Crystal	Symmetry	System	expt.	Theory	Remark	Result
O7 P2 Si1	P6$_{3}$/m, No. 176	-	-	HSE06 hybrid DFT	-	theoretical bandgap 8.3 eV
H-LaBO$_{3}$	-	(110)-oriented surface	-	HSE06, as a correction to r2SCAN+rVV10	about 0.6 eV less on a face of like energy	ionisation potential at the HSE06 level 7.09 eV; electron affinity χ calculated with HSE06 0.82 eV
Hf1 Mg2 O6 Zr1	R3, No. 146	-	-	HSE06 hybrid DFT	-	static dielectric constant 14
Yb2Si5N8	Pmn21	-	-	HSE06 hybrid DFT	-	theoretical E$_{g}$ (direct) 2.45 eV; theoretical E$_{gap}$ with SO coupling 1.89 eV
K1 O4 Ti5	P6$_{3}$mc, No. 186	-	-	r2SCAN+rVV10	-	shear modulus G 115 GPa; modulus of elasticity 282 GPa
Ac2 As1 P1	P6$_{3}$/mmc, No. 194	-	-	HSE06 hybrid DFT	-	theoretical E$_{g}$ (direct) 0.82 eV
Ni(NO3)2	R-3	(02-21) surface	-	r2SCAN+U+rVV10	-	surface energy σ 0.1 J/m²
YbAgGa2	Pnma	-	-	r2SCAN meta-GGA	-	magnetic moment per atom 0.0 Bohr magnetons per atom
As25 Ga27 N2	P1, No. 1	-	-	r2SCAN meta-GGA	-	bulk modulus K 76 GPa
O5 Ta1 V1	Pnma, No. 62	-	-	r2SCANh	-	ΔH$_{f}$ -2.8 eV atom⁻¹
LaSi	Cmcm	-	LaSi (orthorhombic, Pnma): density = 5.386 g/cm³ (X-ray density)	r2SCAN meta-GGA	-	crystal density 5.37 g/cm^3; decomposition energy ΔE$_{d}$ (compound minus competing phases) -33 meV/atom; energy of cohesion 5.11 eV atom⁻¹; electronic density of states at the Fermi level N(E$_{F}$) 0.75 per eV per atom
Dy2O2(O2)	C2/m	-	-	r2SCAN meta-GGA	-	volume per atom 13 Å3/atom
Ga5 In1 Pt6	P$\bar{6}$2m, No. 189	-	-	r2SCAN meta-GGA	-	magnetic moment per atom 0.0 Bohr magnetons per atom
Ge1 Si4 Th3	Amm2, No. 38	-	-	r2SCAN meta-GGA	-	shear modulus G 57 GPa; modulus of elasticity 142 GPa
Al6 Be8 Ge2 Mg3 N16	P$\bar{3}$m1, No. 164	-	-	r2SCAN meta-GGA	-	bulk modulus K 186 GPa
Ge23 Hf7 Nb42	Pm, No. 6	-	-	r2SCAN meta-GGA	-	decomposition energy ΔE$_{d}$ (compound minus competing phases) 26 meV/atom; electronic density of states at the Fermi level N(E$_{F}$) 0.38 per eV per atom
orthorhombic SiP	Cmc21	-	density = 2.4 g/cm³ (powder)	r2SCAN+rVV10	-	crystal density 2.37 g/cm^3; decomposition energy ΔE$_{d}$ (compound minus competing phases) -42 meV/atom; energy of cohesion 4.36 eV atom⁻¹
Hf1 Mn1 Si1	Pnma, No. 62	-	-	SCAN	-	magnetic moment per atom 0.0 Bohr magnetons per atom
Al1 P1 Si2	R3m, No. 160	-	-	r2SCAN+rVV10	-	bulk modulus K 93 GPa
Hg4 Rh1	Im$\bar{3}$m, No. 229	(211)-oriented surface	-	r2SCAN+rVV10	-	surface energy σ 0.9 J/m²
Hf1 N3 Y2	R$\bar{3}$m, No. 166	-	-	r2SCAN meta-GGA	-	magnetic moment per atom 0.0 Bohr magnetons per atom
As1 Bi1 Sc3	P4/nmm, No. 129	-	-	r2SCAN meta-GGA	the magnetic order is undecided	magnetic moment per atom 0.1 Bohr magnetons per atom
Bi1 Pa1 Pd6	P4/mmm, No. 123	-	-	DFT-LDA	-	ΔH$_{f}$ -0.5 eV atom⁻¹
C3 Na1 Y4	P6$_{3}$/mmc, No. 194	-	-	r2SCAN meta-GGA	-	crystal density 3.88 g/cm^3; decomposition energy ΔE$_{d}$ (compound minus competing phases) 98 meV/atom; energy of cohesion 5.34 eV atom⁻¹; electronic density of states at the Fermi level N(E$_{F}$) 0.41 per eV per atom
Ba1 I4 Mg1	I4$_{1}$/a, No. 88	(211)-oriented surface	-	r2SCAN+rVV10	-	surface energy σ 0.3 J/m²
C8 Sc3 V7	I4/m, No. 87	hydrogen in an interstitial position	-	r2SCAN meta-GGA	-	binding energy (BE) of one additional H atom 1.34 eV; volume change on inserting one H atom -0.3 Å3; change in total magnetic moment of the cell on adding one H atom 0.00 μB
Mg2Pt2Ru3IrO16	Imm2	-	-	r2SCAN meta-GGA	-	theoretical bandgap 0.2 eV
Ba3 Nb1 O13 Sc4 Sr2	P$\bar{1}$, No. 2	-	-	r2SCAN meta-GGA	the magnetic order is undecided	highest magnetic moment on any atom 0.05 μB; μ_0M_s 0.03 T
Bi4 Se5 Te1	P2/m, No. 10	-	-	r2SCAN+rVV10	-	volume per atom 30 Å3/atom
CrSe2	Fd-3m	-	-	r2SCAN+rVV10	-	crystal density 5.61 g/cm^3; decomposition energy ΔE$_{d}$ (compound minus competing phases) 71 meV/atom; energy of cohesion 3.68 eV atom⁻¹; electronic density of states at the Fermi level N(E$_{F}$) 0.79 per eV per atom
Ba13 O48 Ta16	P4/mmm, No. 123	-	-	r2SCAN meta-GGA	-	ΔH$_{f}$ -3.2 eV atom⁻¹
Ba1 Be1 Ca7 Mn15 P16	P3m1, No. 156	-	-	r2SCAN meta-GGA	-	volume per atom 20 Å3/atom